TiN(111), with a full layer of O in the places of the next N, and H on one O in three versus methylated amorphous SiO2 (a model of SiOCH), with 2.8 Si-CH3 and 1.4 OH per nm², initial uptake of bis(ethylcyclopentadienyl)ruthenium after the inhibitor butylphosphonic acid (100 Pa; a full layer wherever it stays), precursor at 10 Pa / transition-state theory on r2SCAN+rVV10 (no better than guessing on published processes) (remark: this method missed its lab check on sticking probabilities; first steps on ideal surfaces, not a film's selectivity; one patch of a glass that a learned potential made; the slab may have a lower form; this approach missed its lab check on selectivity; uptake on oxidised TiN is rough) / decimal log of the ratio of uptake rates on oxidized TiN and on SiOCH at 250 °C: 1.9 / decimal log of the ratio of uptake rates on oxidized TiN and on SiOCH at 350 °C: 1.6